{"compound": "Sr4Nb3SbO14", "space_group": "Cm", "method": "SOGGA11", "remark": "doubtful: it includes the strain energy of another functional's geometry", "mixing enthalpy with respect to Cmc21 Sr2Nb2O7 and Cmc21 Sr2Sb2O7 [meV/atom]": -9.354}
{"compound": "Sr2NbSbO7", "space_group": "Cm", "method": "SevenNet-l3i5 (machine-learned potential)", "remark": "doubtful: the cell and its end members may not have kept one structure", "mixing enthalpy with respect to Cmc21 Sr2Nb2O7 and Cmc21 Sr2Sb2O7 [meV/atom]": -8.722}
{"compound": "Sr4NbSb3O14", "space_group": "Cm", "method": "SevenNet-l3i5 (machine-learned potential)", "remark": "doubtful: the cell and its end members may not have kept one structure", "mixing enthalpy with respect to Cmc21 Sr2Nb2O7 and Cmc21 Sr2Sb2O7 [meV/atom]": -4.839}